Simulation summary

La2MnCoSi2 (space group P-4m2), -1% biaxial strain in the (001) plane | PBE | magnetic moment: 0.20 μB per atom
tetragonal CoHfLi2P2 (space group P-4m2, No. 115) | AM05 | magnetic moment: 0.08 μB per atom
Co2NiCu (space group R3m), +2.4% biaxial strain in the (10-10) plane | r2SCAN | magnetic moment: 1.05 μB per atom
tetragonal HgCoPb2O4 (space group P4/mmm, No. 123) | PBEsol | magnetic moment: 0.22 μB per atom
Fe5B2P (space group I4/mcm), +4.5% biaxial strain in the (001) plane | rev-vdW-DF2 | magnetic moment: 1.02 μB per atom; vs observed: unstrained Fe5B2P (tetragonal, I4/mcm): saturation moment per atom 1.08 μB (extrapolated to 0 K)
Fe4Ni2C (space group Fd-3m) | PBE | magnetic moment: 1.47 μB per atom
Sr4VTaO8 (space group Cmmm) | r2SCAN | magnetic moment: 0.00 μB per atom
Mn2AlO4 (space group Imma), +0.5% biaxial strain in the (001) plane | PBE | magnetic moment: 0.00 μB per atom
L12 AuFe3 | PBEsol | magnetic moment: 1.95 μB per atom
rhombohedral AgCo (space group R-3m, No. 166), ε_[0001] = +2.25%, uniaxial | r2SCAN | magnetic moment: 0.93 μB per atom
orthorhombic chromium arsenide, (100) plane strained biaxially by -2.4% | SCAN | magnetic moment: 1.44 μB per atom; vs observed: CrAs (zincblende, F-43m): saturation moment per atom 1.5 μB (film, 300 K, epitaxial on GaAs(001), field in plane, SQUID magnetometry)
tetragonal VHfO4 (space group P-4m2, No. 115) | TPSS | magnetic moment: 0.17 μB per atom
Mn6InGaC2 (space group P4/mmm), +3% biaxial strain in the (001) plane | TPSS | magnetic moment: 1.35 μB per atom
monoclinic V3NbO8 (space group C2/m, No. 12) | PBE | magnetic moment: 0.33 μB per atom
monoclinic Au4EuAs4P2 (space group C2/c, No. 15) | PBE+U | magnetic moment: 0.65 μB per atom
trigonal NiSc5N6 (space group P-3m1, No. 164) | LDA | magnetic moment: 0.08 μB per atom
rhombohedral VMnO3 (space group R-3, No. 148), fixed MnNiO3 cell | PBEsol | magnetic moment: 0.78 μB per atom
MgCdV2O7 (space group Ima2) | r2SCAN | magnetic moment: 0.00 μB per atom
orthorhombic Ni2FeMn (space group Pmmm, No. 47), (100) plane strained biaxially by -2% | PBE | magnetic moment: 1.84 μB per atom
V2Bi2Ga2O9 (space group Pbam) | PBE+U | magnetic moment: 0.00 μB per atom
monoclinic RuTaO4 (space group P21/c, No. 14) | LDA | magnetic moment: 0.00 μB per atom
orthorhombic Fe3Pd3CoMn (space group Pmm2, No. 25) | RPBE | magnetic moment: 1.90 μB per atom
orthorhombic Fe2Ag2Si2O7 (space group Ama2, No. 40) | r2SCAN | magnetic moment: 0.00 μB per atom
AlFe2O4 spinel (space group Fd-3m, No. 227), (111) plane strained biaxially by -0.75% | PBEsol | magnetic moment: 1.29 μB per atom
rhombohedral AlFeBi2O6 (space group R3, No. 146), (0001) plane strained biaxially by +2% | LAK (remark: not the ground state) | magnetic moment: 0.50 μB per atom
triclinic MnCuO2 (space group P-1, No. 2), under 4.5 GPa pressure | PBEsol | magnetic moment: 0.00 μB per atom
trigonal Pt2VSe6 (space group P-3m1, No. 164), fixed VSn2Se6 cell | PBEsol | magnetic moment: 0.14 μB per atom
V2SeO4F2 (space group Imma) | PBE+U | magnetic moment: 0.44 μB per atom
monoclinic SnCrKO4 (space group Cc, No. 9) | r2SCAN | magnetic moment: 0.00 μB per atom
monoclinic VTi3O8 (space group Cm, No. 8), (001) biaxial strain, ε_∥ = -3%, ε_⊥ = 0 | PBEsol | magnetic moment: 0.08 μB per atom
TaCrN2 (space group P-6) | LDA | magnetic moment: 0.25 μB per atom
cubic CrMoSe6 (space group Fm-3m, No. 225) | LDA | magnetic moment: 0.19 μB per atom